Relaxed structures from a DFT study of these cases:
- an O vacancy with added 2 H near the interface of amorphous HfO2 on amorphous Al2O3
- an O vacancy near the interface of amorphous HfO2 on amorphous Al2O3

They can include metastable forms and reference structures, such as a clean host or a free molecule. Learned potentials proposed many of the starting structures, and made any amorphous part.

A periodic cell (Al52H2Hf40O157), relaxed in r2SCAN:
251
Lattice="11 0 0 0 11 0 0 0 23.3476" pbc="T T T"
Al 7.796 5.738 0
Al 3.32 7.153 0.045
O 0.758 4.5 0.154
Hf 0.064 6.532 0.3
Hf 1.208 9.47 0.306
Hf 4.688 2.233 0.424
O 9.667 3.082 0.511
O 3.761 5.435 0.542
O 2.439 0.136 0.554
O 7.1 7.245 0.646
Hf 8.169 1.836 0.816
Hf 4.476 9.972 1.042
Hf 8.042 8.935 1.075
O 1.777 7.612 1.195
O 10.004 8.174 1.173
O 4.414 7.81 1.374
O 8.589 10.972 1.479
O 7.484 4.955 1.594
O 0.956 1.898 1.654
Hf 5.368 5.762 1.819
O 6.298 9.814 1.797
O 5.052 3.694 1.923
O 4.398 1.067 2.016
O 10.174 5.571 2.021
Hf 0.038 3.713 2.136
O 0.816 9.925 2.291
O 7.024 1.742 2.589
Hf 2.272 0.667 2.741
O 3.398 9.858 2.795
O 1.664 4.385 2.932
Hf 2.864 7.912 3.143
Hf 10.591 8.481 3.149
O 8.406 9.048 3.167
Hf 8.461 5.253 3.336
O 3.892 6.209 3.328
Hf 7.334 10.886 3.365
O 6.577 6.419 3.479
Hf 5.237 2.522 3.611
O 9.534 3.445 3.552
O 1.065 7.291 3.636
O 3.372 1.819 4.071
O 9.408 6.984 4.139
O 7.069 3.95 4.322
O 1.157 0.812 4.409
O 8.899 0.552 4.482
O 4.533 4.14 4.52
Hf 2.622 4.945 4.527
Hf 7.441 7.918 4.705
O 6.275 9.695 4.661
O 10.694 9.178 5.025
O 6.4 1.503 5.108
Hf 8.338 2.498 5.065
O 3.132 8.148 5.214
Hf 10.667 0.127 5.518
O 1.747 3.406 5.494
Hf 5.79 5.495 5.466
O 7.789 6.011 5.672
O 1.349 6.005 5.841
O 5.711 7.5 5.806
O 4.08 0.17 5.948
Hf 2.527 1.538 6.035
Hf 10.522 7.167 6.048
Hf 4.624 9.242 5.987
O 10.044 5.088 6.148
O 10.186 2.074 6.23
O 8.483 8.601 6.215
O 3.841 5.504 6.466
O 4.184 2.716 6.735
O 1.31 10.989 6.801
O 8.056 3.215 6.894
Hf 0.588 4.098 6.986
Hf 5.532 1.194 7.145
Hf 2.646 6.995 7.268
O 0.906 8.171 7.278
O 6.283 5.064 7.426
O 9.79 10.613 7.405
O 7.596 0.834 7.534
Hf 8.396 5.129 7.508
Hf 7.86 9.83 7.583
O 5.818 10.046 7.575
O 1.546 2.399 7.809
O 9.571 6.962 7.832
O 3.68 8.68 7.821
Hf 4.605 4.169 8.138
Hf 9.265 1.825 8.157
O 1.432 5.522 8.24
Hf 0.547 9.9 8.348
O 10.076 3.78 8.441
O 3.855 0.782 8.511
O 5.801 2.578 8.672
O 3.966 5.983 9.036
O 10.69 0.775 9.422
O 8.239 9.137 9.357
Hf 4.196 9.971 9.424
O 3.169 3.637 9.488
O 2.042 10.411 9.534
Hf 2.313 1.778 9.577
O 8.408 5.519 9.558
O 8.389 2.461 9.9
Hf 9.441 7.338 9.871
O 0.046 8.66 9.965
Hf 2.049 5.316 10.106
O 5.962 0.037 10.196
O 5.48 8.468 10.297
O 2.503 7.383 10.392
O 0.886 3.712 10.53
Hf 9.592 4.008 10.541
Hf 5.862 2.102 10.634
O 5.635 4.173 10.833
Hf 4.682 6.701 10.84
O 10.659 6.05 10.94
O 3.953 1.647 11.048
Hf 7.159 9.626 11.085
Hf 10.307 0.623 11.394
O 3.449 9.942 11.383
O 1.5 1.315 11.525
O 8.414 7.932 11.504
Hf 1.645 8.919 11.457
H 3.361 5.343 11.593
O 8.315 0.24 11.734
O 10.255 2.548 11.944
O 8.379 4.441 12.113
Al 6.639 4.688 12.144
O 6.306 6.435 12.066
Al 3.089 0.579 12.25
Al 0.995 3.095 12.228
O 0.06 10.003 12.265
H 3.789 7.251 12.375
O 6.583 2.16 12.601
Al 10.802 6.264 12.743
O 1.249 7.372 12.874
Al 7.561 7.359 13.006
O 6.861 9.116 13.035
O 0.525 4.718 13.084
Al 8.22 1.387 13.294
O 2.245 3.021 13.44
O 2.154 10.419 13.432
O 4.448 0.468 13.457
O 9.136 6.388 13.568
O 9.919 0.74 13.698
Al 2.812 6.774 13.765
O 6.663 4.562 13.928
Al 5.667 1.572 14.047
Al 8.474 4.578 14.032
Al 0.441 10.706 14.028
O 8.761 2.837 14.268
O 3.505 8.301 14.343
O 4.411 5.904 14.437
Al 3.673 10.08 14.392
O 7.086 0.544 14.473
Al 1.54 4.134 14.663
Al 6.894 9.79 14.68
O 6.806 7.293 14.764
O 0.89 1.221 15.038
Al 10.294 2.136 14.981
Al 5.38 4.59 15.116
O 1.973 5.884 15.102
Al 4.98 7.56 15.099
O 10.859 9.646 15.303
O 5.237 2.743 15.358
O 10.881 3.836 15.42
O 5.293 9.542 15.41
O 8.265 9.203 15.632
O 3.327 0.071 15.804
O 8.478 5.213 15.822
Al 8.243 7.33 15.914
Al 2.301 1.499 16.024
O 2.469 3.327 16.037
O 9.648 1.212 16.343
O 10.007 7.088 16.256
Al 9.369 10.411 16.401
Al 10.29 5.202 16.48
Al 0.09 8.445 16.567
O 4.391 7.281 16.739
O 5.856 4.857 16.87
Al 2.312 6.268 16.855
Al 4.436 10.387 17.07
Al 5.548 2.412 17.164
O 1.671 7.935 17.192
Al 7.654 4.677 17.33
O 7.292 2.867 17.35
O 0.762 5.534 17.404
O 7.388 7.172 17.503
O 5.443 0.743 17.551
Al 8.53 1.653 17.588
O 8.057 10.97 17.649
O 10.362 9.669 17.697
O 2.536 1.618 17.764
Al 2.562 3.449 17.826
Al 5.658 7.643 17.872
O 9.624 4.411 17.982
O 3.217 5.222 17.997
O 5.514 9.345 18.107
O 2.974 10.111 18.172
O 4.452 3.193 18.435
Al 4.945 4.999 18.474
Al 2.164 8.691 18.71
Al 6.851 10.318 18.712
O 1.187 3.569 18.991
Al 0.173 5.064 19.066
O 7.625 5.134 19.076
Al 2.711 0.541 19.237
O 9.143 2.072 19.159
O 5.38 6.588 19.222
Al 8.03 6.991 19.291
Al 10.725 10.381 19.269
O 0.881 0.652 19.542
O 7.646 8.882 19.506
Al 8.831 3.858 19.604
O 9.747 6.925 19.551
O 0.737 9.012 19.731
O 1.13 6.267 20.011
O 3.102 7.916 19.951
O 6.738 0.441 20.154
Al 1.023 2.311 20.209
O 2.774 1.999 20.311
O 5.386 4.441 20.314
Al 4.006 3.216 20.398
O 9.48 10.795 20.417
Al 0.037 7.579 20.497
O 3.792 10.643 20.538
Al 8.292 1.298 20.56
O 10.269 4.261 20.57
Al 2.714 6.307 20.798
O 7.864 3.065 20.902
Al 5.753 6.102 21.019
O 7.302 6.989 21.039
O 3.006 4.53 21.145
Al 7.27 8.736 21.208
Al 4.006 8.889 21.154
Al 5.296 0.296 21.272
O 5.077 2.237 21.449
O 5.683 9.372 21.54
Al 6.395 3.497 21.67
O 4.341 6.966 21.747
O 0.481 2.417 21.91
O 0.111 8.111 22.22
Al 9.564 10.637 22.157
O 8.504 1.02 22.334
Al 10.384 3.88 22.353
O 8.408 9.315 22.445
O 6.4 5.104 22.457
O 1.953 6.346 22.455
O 9.462 5.563 22.745
O 3.139 8.963 22.794
Al 2.512 4.551 22.912
O 0.117 10.966 22.875
O 5.154 0.342 23.053
O 2.824 2.778 23.243
Al 1.346 1.527 23.269
O 6.618 2.704 23.31

A periodic cell (Al52H2Hf40O157), relaxed in r2SCAN:
251
Lattice="11 0 0 0 11 0 0 0 23.3476" pbc="T T T"
Al 3.322 7.16 0.028
O 0.759 4.512 0.146
Hf 0.067 6.548 0.265
Hf 1.209 9.489 0.319
Hf 4.692 2.271 0.426
O 2.434 0.159 0.533
O 9.67 3.088 0.506
O 3.762 5.444 0.534
O 7.127 7.261 0.632
Hf 8.172 1.844 0.813
Hf 4.513 9.986 0.995
Hf 8.075 8.944 1.087
O 1.77 7.614 1.173
O 10.049 8.207 1.165
O 4.431 7.813 1.347
O 8.601 10.982 1.479
O 7.492 4.972 1.592
O 0.97 1.916 1.656
Hf 5.382 5.781 1.817
O 6.319 9.819 1.799
O 5.068 3.72 1.937
O 4.414 1.108 2
O 10.188 5.611 2.018
Hf 0.054 3.739 2.127
O 0.86 9.897 2.323
O 7.064 1.752 2.623
Hf 2.303 0.678 2.731
O 3.429 9.897 2.702
O 1.668 4.387 2.961
Hf 2.918 7.952 3.098
Hf 10.66 8.381 3.152
O 8.442 9.041 3.174
Hf 8.465 5.267 3.341
O 3.939 6.237 3.338
Hf 7.367 10.879 3.373
O 9.54 3.461 3.532
O 6.6 6.447 3.475
Hf 5.264 2.552 3.634
O 1.16 7.204 3.65
O 3.438 1.766 4.102
O 9.44 6.98 4.165
O 7.068 3.956 4.319
O 1.2 0.817 4.414
O 8.933 0.533 4.508
O 4.504 4.155 4.544
Hf 2.606 5.049 4.534
Hf 7.472 7.929 4.728
O 6.31 9.712 4.69
Hf 8.357 2.49 5.037
O 10.771 9.142 5.011
O 6.424 1.522 5.145
O 3.205 8.351 5.053
Hf 10.728 0.093 5.51
O 1.822 3.452 5.498
Hf 5.777 5.513 5.467
O 7.79 6.011 5.659
O 5.74 7.519 5.839
O 1.389 6.04 5.947
Hf 2.566 1.565 6.035
Hf 4.649 9.255 6.017
O 4.123 0.208 6.1
O 10.077 5.101 6.114
Hf 10.569 7.179 6.092
O 10.274 2.077 6.184
O 8.537 8.62 6.227
O 3.854 5.563 6.504
O 4.231 2.733 6.803
O 1.373 10.989 6.819
O 8.103 3.171 6.877
Hf 0.607 4.088 6.977
Hf 5.588 1.238 7.237
O 0.945 8.166 7.341
O 6.29 5.003 7.389
O 9.864 10.63 7.434
Hf 8.415 5.109 7.463
Hf 2.646 6.911 7.504
O 7.659 0.839 7.595
Hf 7.904 9.84 7.609
O 5.864 10.076 7.649
O 1.61 2.416 7.813
O 9.579 6.934 7.843
O 3.695 8.666 7.847
Hf 9.39 1.796 8.096
Hf 4.61 4.191 8.172
O 1.441 5.395 8.314
O 10.049 3.806 8.402
Hf 0.632 9.91 8.395
O 3.985 0.854 8.732
O 5.88 2.647 8.812
O 3.934 6.001 9.087
O 10.958 0.825 9.375
O 8.348 9.198 9.38
Hf 4.288 9.917 9.43
O 8.34 5.483 9.506
Hf 2.166 1.667 9.631
O 3.261 3.511 9.603
O 2.127 10.41 9.661
Hf 9.408 7.326 9.872
O 0.008 8.649 9.94
O 8.794 2.2 9.979
O 5.693 8.49 10.142
Hf 2.124 5.2 10.178
O 5.919 0.014 10.327
O 2.202 7.22 10.345
O 0.812 3.686 10.484
Hf 9.529 4.053 10.511
Hf 5.476 1.926 10.685
O 10.492 6.002 10.995
Hf 4.299 7.156 11.009
O 5.41 4.053 11.072
H 4.498 4.467 11.14
Hf 7.197 9.587 11.086
O 3.653 1.504 11.242
O 3.575 9.108 11.238
Hf 10.165 0.841 11.305
H 3.542 5.367 11.528
O 8.35 7.857 11.514
Hf 1.506 8.878 11.49
O 1.25 1.435 11.609
O 8.247 0.25 11.764
O 8.193 4.43 12.025
O 10.142 2.729 12.089
O 6.071 6.523 12.085
O 10.946 10.138 12.121
Al 0.858 3.184 12.205
Al 6.508 4.823 12.179
O 6.415 2.063 12.563
Al 2.708 1.218 12.745
Al 10.699 6.278 12.767
O 0.931 7.544 12.946
O 0.651 4.796 13.047
Al 7.431 7.353 13.004
O 6.809 9.122 13.032
Al 8.083 1.358 13.274
O 2.233 2.933 13.346
O 2.089 10.48 13.265
O 4.218 0.672 13.644
O 9.029 6.307 13.562
Al 2.768 6.746 13.61
O 9.801 0.769 13.674
O 6.589 4.598 13.929
Al 0.304 10.702 13.886
Al 8.376 4.561 14.018
Al 5.601 1.611 14.11
O 3.451 8.303 14.228
O 8.603 2.822 14.275
Al 3.549 10.089 14.328
O 6.988 0.538 14.496
O 4.383 5.917 14.525
Al 1.521 4.15 14.645
Al 6.822 9.779 14.686
O 6.741 7.329 14.778
O 0.846 1.24 14.892
Al 10.196 2.145 14.901
O 1.947 5.889 15.053
Al 4.88 7.584 15.087
Al 5.365 4.641 15.173
O 10.798 9.682 15.238
O 10.81 3.858 15.304
O 5.208 2.814 15.39
O 5.195 9.566 15.368
O 8.21 9.222 15.633
O 8.421 5.213 15.824
O 3.088 10.908 15.823
Al 8.19 7.346 15.913
Al 2.168 1.409 16.049
O 2.378 3.254 15.985
O 9.964 7.106 16.213
O 9.642 1.245 16.326
Al 10.241 5.21 16.435
Al 9.331 10.44 16.364
Al 0.054 8.473 16.501
O 4.311 7.365 16.749
Al 2.279 6.289 16.793
O 5.848 4.902 16.91
Al 4.362 10.347 17.029
Al 5.508 2.418 17.166
O 1.618 7.946 17.159
O 0.728 5.526 17.347
O 5.324 0.752 17.434
O 7.251 2.872 17.377
Al 7.635 4.68 17.35
O 7.357 7.195 17.512
O 8.026 0 17.628
Al 8.518 1.679 17.576
O 10.345 9.704 17.649
O 2.474 1.602 17.759
Al 2.526 3.438 17.78
O 3.188 5.211 17.905
Al 5.619 7.654 17.863
O 9.6 4.4 17.95
O 5.517 9.366 18.082
O 2.958 10.098 18.209
O 4.402 3.197 18.427
Al 4.896 5.008 18.467
Al 2.127 8.677 18.689
Al 6.869 10.293 18.71
O 1.171 3.576 18.963
Al 0.158 5.076 19.028
O 9.14 2.077 19.149
O 7.63 5.15 19.09
Al 2.69 0.536 19.248
O 5.329 6.597 19.212
Al 10.701 10.39 19.242
Al 8.023 6.997 19.284
O 9.743 6.906 19.522
O 7.66 8.888 19.517
O 0.858 0.654 19.55
Al 8.829 3.863 19.599
O 0.696 9.011 19.696
O 1.129 6.274 19.97
O 3.072 7.934 19.95
O 6.722 0.453 20.121
Al 1.003 2.325 20.195
O 2.754 2.006 20.304
O 5.376 4.446 20.292
Al 3.989 3.221 20.384
O 9.461 10.8 20.401
Al 8.282 1.302 20.547
Al 0.024 7.577 20.471
O 3.786 10.662 20.548
O 10.274 4.261 20.554
Al 2.703 6.322 20.783
O 7.859 3.069 20.892
Al 5.739 6.106 21.002
O 7.284 6.997 21.023
O 2.998 4.544 21.124
Al 3.993 8.906 21.143
Al 7.263 8.739 21.22
Al 5.293 0.319 21.261
O 5.072 2.253 21.433
O 5.675 9.385 21.543
Al 6.391 3.506 21.657
O 4.334 6.977 21.733
O 0.476 2.425 21.905
Al 9.559 10.643 22.143
O 0.097 8.106 22.19
O 8.494 1.024 22.324
Al 10.381 3.886 22.345
O 6.394 5.114 22.444
O 1.95 6.353 22.436
O 8.409 9.32 22.446
O 9.459 5.562 22.731
O 3.137 8.973 22.788
Al 2.513 4.564 22.897
O 0.104 10.967 22.879
O 5.18 0.382 23.042
O 2.824 2.797 23.231
Al 1.348 1.545 23.264
O 6.625 2.724 23.307
Al 7.796 5.743 23.338

A periodic cell (Al52H2Hf40O157, charge +4), relaxed in r2SCAN:
251
Lattice="11 0 0 0 11 0 0 0 23.3476" pbc="T T T"
Al 3.324 7.157 0.018
O 0.753 4.5 0.142
Hf 0.06 6.532 0.255
Hf 1.207 9.474 0.289
Hf 4.683 2.256 0.433
O 9.668 3.08 0.499
O 3.769 5.443 0.535
O 2.447 0.136 0.571
O 7.092 7.235 0.653
Hf 8.165 1.845 0.801
Hf 8.047 8.924 1.042
Hf 4.487 9.993 1.028
O 10.025 8.194 1.143
O 1.782 7.608 1.185
O 4.402 7.821 1.365
O 8.581 10.979 1.486
O 7.48 4.956 1.572
O 0.957 1.886 1.664
Hf 5.384 5.785 1.798
O 6.308 9.808 1.79
O 4.413 1.092 2.031
O 5.059 3.72 1.959
O 10.178 5.591 2.011
Hf 0.031 3.706 2.095
O 0.868 9.891 2.309
Hf 2.302 0.669 2.74
O 7.079 1.773 2.664
O 3.451 9.873 2.828
O 1.69 4.357 2.877
Hf 2.874 7.931 3.061
Hf 10.632 8.426 3.109
O 8.43 9.033 3.148
Hf 8.466 5.259 3.286
Hf 7.385 10.875 3.309
O 3.923 6.25 3.355
O 9.529 3.455 3.523
O 6.593 6.434 3.492
Hf 5.255 2.56 3.635
O 1.118 7.242 3.63
O 3.407 1.821 4.105
O 9.402 6.985 4.143
O 1.213 0.8 4.444
O 7.077 3.997 4.353
Hf 2.593 4.979 4.438
O 8.909 0.547 4.52
O 4.503 4.165 4.571
Hf 7.443 7.939 4.693
O 6.298 9.739 4.668
Hf 8.342 2.514 5.03
O 10.728 9.175 4.978
O 6.399 1.591 5.225
O 3.13 8.188 5.25
Hf 10.694 0.111 5.475
O 1.776 3.456 5.496
Hf 5.772 5.533 5.473
O 7.771 6.083 5.738
O 1.308 6.012 5.818
O 5.704 7.548 5.818
Hf 2.555 1.599 6.032
Hf 10.423 7.201 6.025
Hf 4.675 9.317 5.955
O 4.125 0.241 6.058
O 10.031 5.106 6.126
O 10.261 2.087 6.185
O 8.53 8.651 6.198
O 3.861 5.559 6.59
O 4.216 2.759 6.838
O 1.397 0.011 6.861
O 8.101 3.17 6.916
Hf 0.615 4.176 6.963
Hf 2.602 7.132 7.015
Hf 5.592 1.264 7.204
O 0.839 8.217 7.245
O 6.282 5.019 7.433
O 9.877 10.644 7.427
Hf 8.389 5.125 7.473
Hf 7.913 9.845 7.609
O 5.836 10.073 7.636
O 7.656 0.832 7.656
O 1.577 2.479 7.823
O 9.529 6.971 7.836
O 3.644 8.718 7.822
Hf 9.395 1.833 8.06
Hf 4.62 4.204 8.176
O 1.484 5.6 8.289
Hf 0.629 9.942 8.33
O 10.064 3.854 8.41
O 3.87 0.785 8.661
O 5.822 2.61 8.845
O 3.952 6.034 9.324
O 0.003 0.825 9.392
O 8.472 9.281 9.396
Hf 4.28 9.917 9.37
O 8.344 5.539 9.544
Hf 2.146 1.662 9.594
O 3.181 3.576 9.557
Hf 9.441 7.342 9.832
O 2.123 10.398 9.788
O 0.218 8.521 9.935
O 8.871 2.215 10.01
O 5.845 8.48 10.002
Hf 2.134 5.162 10.051
O 0.851 3.709 10.472
Hf 9.539 4.096 10.493
O 5.804 10.988 10.453
Hf 5.487 2.067 10.781
Hf 4.795 7.057 10.803
O 10.589 6.001 10.919
O 3.414 8.521 10.943
O 5.354 4.103 11.106
Hf 7.295 9.711 11.081
O 3.633 1.59 11.208
Hf 10.158 0.991 11.307
Hf 1.434 9.178 11.43
O 8.441 7.907 11.49
O 1.245 1.473 11.651
O 8.256 0.337 11.78
O 8.254 4.446 12.04
O 3.154 5.92 12.035
O 10.196 2.851 12.126
O 6.22 6.484 12.118
O 10.881 10.202 12.115
Al 0.908 3.262 12.21
Al 6.537 4.71 12.182
H 3.634 5.113 12.312
O 6.439 2.098 12.647
Al 2.728 1.286 12.735
Al 10.682 6.287 12.675
O 0.992 7.555 12.733
Al 7.56 7.366 12.98
O 6.87 9.115 12.97
O 0.743 4.912 13.072
O 2.13 10.42 13.166
Al 8.088 1.375 13.343
O 2.302 3.026 13.319
O 9.095 6.333 13.535
Al 2.398 6.821 13.518
O 4.205 0.67 13.622
O 9.824 0.813 13.668
O 6.673 4.569 13.937
O 3.527 8.129 13.931
Al 0.297 10.736 13.894
Al 8.449 4.56 14.017
Al 5.611 1.547 14.148
O 8.63 2.823 14.319
Al 3.594 10.027 14.263
O 6.998 0.481 14.505
O 4.536 5.688 14.553
Al 1.549 4.11 14.679
O 6.776 7.316 14.725
Al 6.847 9.717 14.65
O 0.925 1.249 14.816
Al 10.229 2.155 14.914
H 3.635 5.603 14.948
O 2.13 5.876 15.042
Al 4.937 7.552 14.982
O 5.163 9.461 15.186
O 10.85 9.661 15.205
O 10.843 3.874 15.273
Al 5.6 4.463 15.271
O 5.28 2.708 15.467
O 8.233 9.196 15.615
O 8.456 5.222 15.81
O 3.098 10.819 15.776
Al 8.22 7.324 15.915
Al 2.211 1.362 16.038
O 2.422 3.219 15.973
O 10.007 7.105 16.184
O 9.716 1.232 16.333
Al 10.269 5.228 16.436
Al 9.314 10.435 16.386
Al 0.07 8.485 16.52
O 4.287 7.274 16.613
Al 2.351 6.315 16.881
O 5.922 4.889 16.953
Al 4.293 10.318 17.072
O 1.644 7.954 17.164
Al 5.578 2.32 17.258
O 0.785 5.519 17.301
O 7.301 2.857 17.388
Al 7.711 4.686 17.39
O 5.384 0.64 17.492
O 7.363 7.145 17.478
O 8.031 0.018 17.6
Al 8.588 1.683 17.591
O 10.355 9.704 17.639
O 2.55 1.554 17.732
Al 2.585 3.391 17.784
Al 5.602 7.568 17.788
O 9.624 4.419 17.937
O 3.247 5.16 17.902
O 5.492 9.28 17.943
O 2.923 10.091 18.222
O 4.454 3.14 18.433
Al 4.951 4.944 18.509
Al 6.775 10.331 18.62
Al 2.099 8.677 18.73
O 1.19 3.548 18.911
Al 0.203 5.052 19.006
O 7.655 5.145 19.12
O 9.173 2.086 19.17
O 5.325 6.573 19.179
Al 10.69 10.395 19.245
Al 2.676 0.528 19.278
Al 8.007 7.021 19.28
O 7.587 8.911 19.445
O 0.847 0.666 19.521
O 9.727 6.945 19.506
Al 8.848 3.866 19.636
O 0.678 9.018 19.714
O 1.136 6.284 19.935
O 3.079 7.928 19.948
O 6.699 0.462 20.091
Al 0.98 2.333 20.187
O 2.738 2.014 20.295
O 5.37 4.434 20.298
Al 3.979 3.211 20.428
O 9.445 10.792 20.396
Al 8.27 1.288 20.542
O 10.324 4.253 20.538
Al 0.009 7.571 20.471
O 3.778 10.662 20.544
Al 2.7 6.319 20.789
O 7.872 3.063 20.912
Al 5.742 6.115 20.997
O 7.271 7.03 21.009
O 2.986 4.54 21.131
Al 3.994 8.904 21.147
Al 7.252 8.78 21.163
Al 5.291 0.309 21.27
O 5.069 2.247 21.46
O 5.669 9.401 21.536
Al 6.394 3.5 21.667
O 4.332 6.976 21.73
O 0.473 2.41 21.906
Al 9.559 10.64 22.137
O 0.108 8.098 22.192
O 8.478 1.01 22.327
Al 10.391 3.872 22.335
O 6.397 5.117 22.429
O 1.943 6.347 22.439
O 8.4 9.314 22.422
O 9.459 5.553 22.715
O 3.132 8.972 22.788
Al 2.509 4.555 22.906
O 0.113 10.963 22.871
O 5.161 0.368 23.059
O 2.818 2.783 23.24
Al 1.345 1.527 23.266
O 6.612 2.729 23.326
Al 7.794 5.74 23.317
